Computed values

Formula  Symmetry  Theory  Remark  Formation energy [eV atom⁻¹]  observed
CoPdSi2  P21  WC  doubtful: it includes the strain energy of another functional's geometry  -0.5  -
Pt5Ni3  R-3m  r²SCAN  -  -0.1  -
Li2HfSSe2  C2/m  WC  -  -1.3  -
VZnCd2Pb3  C2/m  r²SCAN  not the ground state  0.3  -
ordered In0.4Ga0.4Al0.2Sb  C222  r²SCAN  -  -0.2  -
RbNa2Ag3P2  R-3m  GGA-PBEsol  -  -0.3  -
high-pressure clinoenstatite (magnesium metasilicate)  C2/c  GGA-PBEsol  -  -2.9  MgSiO3 (enstatite, Pbca): formation enthalpy = -1550 kJ/mol, or -3.2129 eV/atom (298 K)
VAu  Pm-3m  RPA@PBEsol  doubtful: it includes the strain energy of another functional's geometry  0.1  -